Q: What does r2SCAN give for the (10-10) surface of Sc4Zn3Si (R-3m) (6.7 Å film)?
A: The mean distance to the nearest neighbour is 2.752 Å, the distance between the film's outermost nuclei is 5.668 Å and the shortest distance between two atoms is 2.676 Å.

Q: What does DSH give for orthorhombic SrSO2 (Aea2, No. 41)?
A: The computed band gap is 4.7 eV.

Task: estimate the SCAN+rVV10 result for Pd on the Co site (next to 4 Co, 2 Ir and 6 Ni) in orthorhombic IrCo6Ni5 (Cmmm, No. 65) (1/18 substitution).
Answer: density of states within about 0.4 eV of the Fermi level 0.817 states/eV per atom, spin polarisation near the Fermi level -54.43 %, net spin moment of the cell 44.98 μB and largest spin moment on one atom 2.018 μB

Q: What does HSE06 give for the trigonal MgPbSnSe3(11-20) surface (P3m1, No. 156) (t_film = 4.1 Å)?
A: The electron affinity is 2.9 eV.

Task: estimate the MACE-MPA-0 (machine-learned potential) result for rhombohedral Pb3SnO6 (R-3, No. 148).
Answer: formation energy -1.3 eV per atom

Q: What does r²SCAN+rVV10 give for As substituting for Mn (5-fold site) in eta-Mn3N2 (I4/mmm) (1 in 24)?
A: The density of states within about 0.4 eV of the Fermi level is 0.329 states/eV per atom, the spin polarisation near the Fermi level is 10.79 %, the net spin moment of the cell is 3.788 μB and the largest spin moment on one atom is 3.602 μB.

Q: What does HSE06 give for Zr on the Sr site (9-fold site) in orthorhombic Sr5MgZn2 (Fmmm, No. 69) (1/20 substitution)?
A: The substitution energy is 1.7 eV.

Task: estimate the r2SCAN result for LaY2Ni2Au2 (P-1).
Answer: formation energy -0.7 eV per atom

Q: What does r2SCAN give for the monoclinic CoCu3Sn6(001) surface (P21/c, No. 14) (t_film = 18.2 Å)?
A: The mean distance to the nearest neighbour is 2.571 Å, the distance between the film's outermost nuclei is 17.41 Å and the shortest distance between two atoms is 2.411 Å.

Task: estimate the PBEsol result for Ir on the Pt site in tetragonal MgLaPt (P4/nmm, No. 129) (1/8 substitution).
Answer: density of states within about 0.4 eV of the Fermi level 0.655 states/eV per atom

Q: What does PET-OMat-S (machine-learned potential) give for monoclinic SrCaSiGeN2 (Pm, No. 6)?
A: The formation energy is -0.7 eV per atom.

Q: What does r2SCAN give for tetragonal Cd4FeOTe4 (I-4, No. 82)?
A: The density is 5.891 g/cm³, the mean distance to the nearest neighbour is 2.423 Å, the lattice constant a is 9.701 Å, the lattice constant c is 6.182 Å and the mean distance from Te to its 4 nearest neighbours is 2.793 Å.

Q: What does r²SCAN+D3(BJ)+SOC give for a neutral Al vacancy defect (next to 4 Al, 4 Ir and 4 Pt) in tetragonal IrPt2Al3 (I4/mmm, No. 139) (pure-element reservoirs, 24-atom supercell) (remark: doubtful: it includes the strain energy of another functional's geometry)?
A: The formation energy is 2.2 eV.

Q: What does SevenNet-l3i5+D3(BJ) (machine-learned potential) give for an ultrathin sheet of trigonal zinc perrhenate (P-3m1, No. 164) (2-layer stack)?
A: The cleavage energy is 0.4 J/m².

Q: What does r2SCAN give for a neutral Pd-on-Pt antisite defect in tetragonal HfPtPdCu (I-4m2, No. 119) (32-atom supercell)?
A: The mean outward shift of the defect site's first shell of neighbours is -0.001 Å and the largest shift of a host atom is 0.012 Å.

Q: What does PBEsol give for a neutral Cu-on-Pt antisite defect in tetragonal RuPt2CuAl2 (P-4m2, No. 115) (pure-element reservoirs, 24-atom supercell)?
A: The formation energy is 1.3 eV.